Simulation summary

Calculations on YbPtGaAl(001) (Pnma, orthorhombic) with RPBE yield a RPBE adsorption energy of H of -0.42 eV. Calculations on Ni6Pt(31-1) (C2/m, monoclinic) with RPBE yield a RPBE adsorption energy of H of -0.42 eV, an energy of adsorption of CH3 (GGA-RPBE) of 0.68 eV and an energy of adsorption of H minus that of CH3 using the Hammer–Hansen–Nørskov revised PBE (RPBE) functional of -1.10 eV. Calculations on the (001) surface of Ni4Hg2Ga3 (I4/mmm) (slab: large) with RPBE yield a RPBE adsorption energy of H of 0.56 eV. Calculations on the (100) surface of PdSbAs (P213) with RPBE yield a RPBE adsorption energy of H of 0.23 eV, a RPBE adsorption energy of S of 0.32 eV and a hydrogen adsorption energy minus sulfur adsorption energy calculated with the RPBE functional of -0.09 eV.